First-principles data

DFT-r2SCAN predicts that a (11-20) slab of Mg$_4$HgS$_5$ (R3m, No. 160) has a surface energy of 0.57 J/m2.
r2SCAN+rVV10 predicts that a (010) slab of TlFeBr$_3$ (Pnma, No. 62) has a surface energy of 0.32 J/m2.
DFT-r2SCAN gives a (110) slab of RhSbTe (P2$_1$3, No. 198) a surface energy of 1.11 J/m2.
DFT-r2SCAN predicts that a (311) slab of YCuSi$_2$ (C2/m, No. 12) has a surface energy of 1.00 J/m2.
DFT-r2SCAN predicts that the (101) surface of Mo4FeB3 (I4/mcm) has a surface energy of 3.37 J/m2.
DFT-r2SCAN gives a (101) slab of La$_2$GdSi$_2$ (P4/mbm, No. 127) a surface energy of 1.15 J/m2.
DFT-r2SCAN predicts that a (001) slab of CuAl$_2$AsSe$_2$ (I-4m2, No. 119) (remark: may be polar) has a surface energy of 1.25 J/m2.
r2SCAN+rVV10 predicts that a (112) slab of famatinite-type Cu$_3$SbSe$_4$ has a surface energy of 0.45 J/m2.
DFT-r2SCAN predicts that a (321) slab of Cd$_{11}$In (I4$_1$/amd, No. 141) (remark: perhaps lowered by a distortion) has a surface energy of 0.50 J/m2.
DFT-r2SCAN predicts that a (103) slab of HfTi$_2$N$_2$ (Immm, No. 71) has a surface energy of 1.82 J/m2.
DFT-r2SCAN gives a (031) slab of Sc$_7$Ir$_2$Te$_2$ (Imm2, No. 44) a surface energy of 0.98 J/m2.
DFT-r2SCAN gives a (211) slab of Zr$_4$Ga$_5$ (I4/mmm, No. 139) a surface energy of 1.64 J/m2.
DFT-r2SCAN gives the (101) surface of Ba3Nb2S7 (I4/mmm) a surface energy of 0.48 J/m2.
DFT-r2SCAN predicts that a (101) slab of Cu$_2$InAlSe$_4$ (I-4, No. 82) has a surface energy of 0.43 J/m2.
r2SCAN+rVV10 gives a (110) slab of La$_3$ZnO (Imma, No. 74) a surface energy of 1.10 J/m2.
r2SCAN+rVV10 predicts that the (201) surface of Sc2Ni2In (P4/mbm) (no spin) has a surface energy of 1.58 J/m2.
r2SCAN+rVV10 gives a (211) slab of RbHg$_2$In$_4$ (I4/mmm, No. 139) (remark: perhaps lowered by a distortion) a surface energy of 0.32 J/m2.
DFT-r2SCAN gives the (110) face of InLiO₄Pb (Imma) (remark: may be polar) a surface energy of 1.04 J/m2.
DFT-r2SCAN predicts that a (100) slab of FePS (P2$_1$/c, No. 14) (spin-paired calculation) has a surface energy of 1.13 J/m2.
DFT-r2SCAN predicts that a (116) slab of Mn$_2$Fe$_5$Al (I4/mmm, No. 139) has a surface energy of 2.36 J/m2.
DFT-r2SCAN predicts that a (001) slab of MgZr$_5$Ru$_6$ (Immm, No. 71) has a surface energy of 2.26 J/m2.
DFT-r2SCAN predicts that a (110) slab of CsMgNbO$_4$ (F-43m, No. 216) has a surface energy of 0.65 J/m2.
DFT-r2SCAN predicts that the (221) surface of Cd4OS3 (P-43m) has a surface energy of 0.60 J/m2.
r2SCAN+rVV10 predicts that the (010) surface of In5PbSb3Te (P1) has a surface energy of 0.56 J/m2.